DFT results

| compound | symmetry | method | interband ε2 at 0.5 eV | interband ε2 at 0.75 eV | interband ε2 at 1 eV | interband ε2 at 1.25 eV | interband ε2 at 1.5 eV | interband ε2 at 2 eV |
|---|---|---|---|---|---|---|---|---|
| NpRhIr2B2 | Cmmm | r²SCAN | 44 | 36 | 30 | 28 | 25 | 24 |